When the etch step (*Ge)2(*SiH)Ge• + SF4(g) → (*Ge)2(*SiH)GeF + SF3(g) (the dangling bond taking F from SF4) on (100)-oriented Si₀.₅Ge₀.₅ with a 2×1 surface whose dimer atoms each carry one H (1.22 nm² surface cell) is calculated with RPBE//r2SCAN+rVV10 (remark: not checked against measurements; a structure isn't fully relaxed; one random arrangement of the alloy), the reaction energy (from the separated reactants to the separated products) is -0.85 eV and the desorption energy of the gaseous product is -0.55 eV.
We ran r2SCAN+rVV10//rev-vdW-DF2 on the reaction iPr-amd* → CH3CH(CH3)NCCH3* + CH3CH(CH3)N* on Co/Si-terminated CoSi2(110) (iPr-amd: N,N'-diisopropylacetamidinate) (remark: not checked against measurements) and found that its reaction energy (each species adsorbed separately) is -1.13 eV.